Gd1 O7 Rb1 Ta2 (P4/mmm, No. 123) | PBE+U | highest spin magnetic moment among all atomic sites: 6.840 μB
Cd1 Cu2 O4 Sn1 (P4mm, No. 99) | rVV10 (remark: doubtful) | highest spin magnetic moment among all atomic sites: 0.153 μB
As5 Eu1 Ni9 (P6$_3$/mmc, No. 194) | PBE+U | highest spin magnetic moment among all atomic sites: 6.730 μB
Nb1 O4 V1 (Pmma, No. 51), ferromagnetic configuration | r2SCAN+rVV10 | highest spin magnetic moment among all atomic sites: 1.617 μB
Ca2 Mn2 O7 Sr2 (P2$_1$/c, No. 14) | r²SCAN | highest spin magnetic moment among all atomic sites: 3.650 μB
As1 Cr1 O6 Sr2 (Fm$\bar{3}$m, No. 225) | r²SCAN | highest spin magnetic moment among all atomic sites: 2.780 μB
V2Ni3C6 (Cmmm) | GGA-PBE | highest spin magnetic moment among all atomic sites: 1.790 μB
GdYN2 (P-6m2), at 15 GPa | revPBE | highest spin magnetic moment among all atomic sites: 6.880 μB